DFT results

Crystal	Case	Functional	Remark	Result
a-InZnO (In:Zn = 1:2)	Zn atom (bonded to 5 O; to 4 O without the defect; 3.27 Å from the defect) at interstitial H (charge -1; as H on metal; nearest metals Zn at 1.6 Å, In at 2.3 Å, In at 2.5 Å, Zn at 2.8 Å and In at 3.1 Å)	DFT-r2SCAN	not checked against measurements; a learned potential made the glass; the structure isn't a minimum in HSE06; usually not the lowest form at this charge; includes a lasting rearrangement of the glass; without the cell's charged background, about 0.2 eV higher per unit of positive charge; with the core hole its sign may differ	initial-state Zn 1s binding-energy shift (relative to its element's mean in the defect-free film) -0.17 eV; initial-state Zn 1s binding-energy shift (relative to the same atom without the defect) 0.24 eV
clean (110) facet of Mo	inhibitor layer of 1,3-dimethylimidazol-2-ylidene (bound by IMe → C5H7N2* + ½ H2), 1.54 nm² supercell	optB88-vdW//r2SCAN+rVV10	r2SCAN+rVV10 missed its lab check on layers' densities and losses	reaction energy per added molecule (from 0 to 0.7 per nm²) -2.92 eV; reaction energy per added molecule (from 0.7 to 1.3 per nm²) -2.69 eV; reaction energy per added molecule (from 1.3 to 2 per nm²) -2.23 eV; reaction energy per added molecule (from 2 to 2.6 per nm²) -1.83 eV; reaction energy per added molecule (from 2.6 to 3.3 per nm²) -0.79 eV
amorphous InGaZnO4 of low density (5.53 g/cm³)	Ga atom (bonded to 4 O; 2.31 Å from the defect) at interstitial H (charge -1; as a hydroxyl; nearest metals Ga at 2.3 Å, Zn at 2.6 Å, In at 2.8 Å, In at 2.8 Å and Zn at 2.9 Å)	HSE06 on r2SCAN geometries	such values missed their lab check; a learned potential made the glass; it may ionize in a larger cell; metals trap two of the electrons, and in HSE06 such forms are almost never as stable as charge +1; includes a lasting rearrangement of the glass	quadrupole coupling C_Q of ⁷¹Ga -20.8 MHz
Ru(0001), with a full layer of H in fcc hollows versus methylated amorphous SiO2 (a model of SiOCH), with 2.8 Si-CH3 and 1.4 OH per nm²	initial uptake of bis(ethylcyclopentadienyl)ruthenium after the inhibitor (dimethylamino)trimethylsilane (100 Pa; a layer with a one-molecule gap in each cell wherever it stays, which leaves SiOCH with none), precursor gas at 10 Pa	transition-state theory on optB88-vdW//r2SCAN+rVV10 (no better than guessing on published processes)	r2SCAN+rVV10 missed its lab check on sticking probabilities; first steps on ideal surfaces, not a film's selectivity; one patch of a glass that a learned potential made; the slab may have a lower form; this approach missed its lab check on selectivity; uptake on H-covered Ru may be too high; uptake on SiOCH may be too high	log10 of the uptake rate on H-covered Ru over that on SiOCH (250 °C) 2.8; log10 of the uptake rate on H-covered Ru over that on SiOCH (350 °C) 1.6